DFT results

## RbNbB$_{2}$O$_{6}$ (Cm)
r2SCAN results
calculated band gap: 4.51 eV